First-principles data

| crystal | space group | system | theory | remark | result |
|---|---|---|---|---|---|
| wurtzite AlN | P63mc | Ga on Al's site next to Hf on Al's site, charge 0, spin 1/2, about C1 symmetry, nucleus: Ga with 4 N at 1.93 to 1.95 Å, part of the defect, 3.14 Å from the atom with the most spin | PBEsol on HSE06 geometries | - | e²qQ/h for ⁶⁹Ga 6.65 MHz; Voronoi atomic spin population ρ 0.010 electrons |
| reaction MoCp2Cl2* → MoCpCl2* + (Cp)* on Mo(110) precovered with 1.7 (Cp) per nm² | - | 1.75 nm² surface supercell | harmonic transition-state theory on r²SCAN+rVV10//rev-vdW-DF2 | the same calculation in rev-vdW-DF2 missed its lab check on clean surfaces' barriers; an adsorbed state may be short-lived; the path may rise further; only an estimate, as no saddle converged; may be too fast, as any rise to the separated fragments isn't counted | base-10 logarithm of the forward reaction rate constant in s⁻¹ at 200 °C 5.4; base-10 logarithm of the forward reaction rate constant in s⁻¹ at 300 °C 6.6; base-10 logarithm of the forward reaction rate constant in s⁻¹ at 400 °C 7.4 |
| amorphous In-Zn-O with In:Zn = 1:5 | - | Zn atom (bonded to 4 O; 3.93 Å from the defect) at interstitial H (charge -1; as H on metal; nearest metals Zn at 1.7 Å, Zn at 1.7 Å, Zn at 2.9 Å, Zn at 3.1 Å and Zn at 3.2 Å) | LAK on r²SCAN geometries | such values missed their lab check; a learned potential made the glass; usually not the lowest form at this charge | C_Q(⁶⁷Zn) 19.4 MHz |
| In on Si's site near the interface of SiO2 on Si0.75Ge0.25(001) strained to Si | - | 3.5 Å into the Si0.75Ge0.25 from interface 1 | r2SCAN | one site in one model; shallow levels aren't counted | defect charge q stable over the whole Si$_{0.75}$Ge$_{0.25}$ bandgap -1 e |
| RuTi | Pm$\bar{3}$m, No. 221 | vacancy-mediated migration of tantalum, starting from an Ta_Ru–V_Ru pair, whose minimum-energy arrangement puts Ta on the Ti sublattice | PBEsol on r²SCAN geometries | not checked against measurements; an upper bound; activation energies built on it missed their lab check | 3D migration barrier 3.71 eV; highest saddle-point energy for solute jumps, relative to the most stable solute–vacancy pair 1.88 eV |
| TaSi$_2$ | P6$_2$22, No. 180 | S trapped at a vacancy of Si, S with 5 Ta and 7 Si neighbors | RPBE on rescaled r²SCAN geometries | not checked against measurements | interstitial S–vacancy binding energy without zero-point correction (positive = attractive) 5.80 eV; E$_b$(S–vacancy) for interstitial S (positive = bound, incl. r²SCAN ZPE) 5.81 eV |
| Ti substituting for Al at the Σ7 (321)[-111] symmetric tilt grain boundary in CsCl-type RuAl | - | one solute atom per 1.00 nm² | PBEsol | not checked against measurements | Rice-Wang change in work of separation per solute atom, solute at its most stable site on either fracture surface (negative if embrittling) -0.09 eV |
| amorphous In-Ga-Zn oxide (In:Ga:Zn = 1:1:2) | - | Zn atom (bonded to 4 O; 3.85 Å from the defect) at interstitial H (charge -1; as H on metal; nearest metals Zn at 1.6 Å, In at 1.9 Å, Ga at 2.5 Å, Ga at 3.0 Å and Ga at 3.4 Å) | HSE06 on r²SCAN geometries | such values missed their lab check; a learned potential made the glass; usually not the lowest form at this charge; includes a lasting rearrangement of the glass | C_Q(⁶⁷Zn) 21.9 MHz |